DFT results

Calculations on Cs2BaPu2O7 (No. 139) with r²SCAN+U yield a mean atoms-in-molecules (AIM) charge on Cs of 0.85 e, a mean atoms-in-molecules (AIM) charge on Ba of 1.59 e, a mean atoms-in-molecules (AIM) charge on Pu of 2.57 e and a mean atoms-in-molecules (AIM) charge on O of -1.20 e.
Calculations on Ba2CdTe3 (No. 62) with r²SCAN+rVV10 yield an electron effective mass along b of 0.24 m₀, an effective electron mass in the a direction of 0.52 m₀ and a me* along c of 1.4 m₀.
Calculations on Cs2TlYbF6 (No. 225) with r2SCAN yield a dNN(Yb–F) of 2.13 Å, a dNN(Tl–F) of 2.66 Å and a dNN(Cs–F) of 3.40 Å.
Calculations on Ni2Cu (No. 139) with r2SCAN (remark: metallic, and in good metals electrons carry most of the heat) yield a B/G ratio of 2.28, a longitudinal sound velocity vL of 5.82 km s⁻¹, a sound velocity vT (shear mode) of 3.06 km s⁻¹, an average speed of sound of 3.42 km s⁻¹, a Debye temperature of 461 K and a minimum lattice thermal conductivity of 1.4 W/m·K.